* LaPdP (P63/mmc): r2SCAN meta-GGA cell parameter a 4.280 Å, cell length c 7.994 Å, calculated density 7.237 g cm⁻³, average distance from each atom to its closest neighbor 2.707 Å, shortest interatomic distance 2.471 Å; vs experimental value: a = 4.269, c = 7.909 Å (Ni2In type)
* Ga2GeSe(110) (I-42d), 6.1 Å film: r2SCAN meta-GGA computed energy band gap 0.37 eV
* CsK2Cu3Sb2 (R-3m), K_Cs (q = 0), 32-atom cell, from the pure elements: r²SCAN-L (remark: doubtful: it includes the strain energy of another functional's geometry) formation energy 0.16 eV
* Pd2Bi (P-62m): DFT (PBEsol) average volume per atom 18.3 Å3/atom
* Pt2Ni12Si7 (P-6), v_Pt (q = 0) (site 2 of 2), 42-atom cell: HSE06 hybrid DFT density of states N(E) averaged over approximately E_F ± 0.4 eV 0.275 states/eV per atom
* ordered Cd0.5Hg0.5S(100) (P-4m2), 18.6 Å film: DFT-LDA (remark: doubtful: it includes the strain energy of another functional's geometry) surface energy σ 0.44 J/m^2
* Cs2NaAlF6 (Fm-3m), S substituting for F, 1 in 24: r²SCAN+rVV10 total magnetization of the cell 1 Bohr magnetons, maximum local spin moment 0.625 Bohr magnetons
* Sr2SeBr2 (R-3m), 2D form, 1 layer: r²SCAN+D3(BJ) computed energy band gap 3.95 eV
* NaTlO2 (P63/mmc), Pb_Na, 1 in 8: r2SCAN meta-GGA (remark: doubtful) substitution energy E_sub 1.79 eV
* CoNi2Al2(001) (I4/mmm), 14.4 Å film: DFT (PBEsol) work function 4.89 eV
* Cu2Sn (P4/nmm), Ga_Sn, 1 in 8: DFT (PBEsol) substitution energy E_sub 0.20 eV
* RbAg3CdC6N6 (P312), neutral N vacancy, 34-atom cell: HSE06 hybrid DFT computed energy separation between the highest filled and lowest empty states 1.714 eV, total magnetization of the cell 1 Bohr magnetons, maximum local spin moment 0.427 Bohr magnetons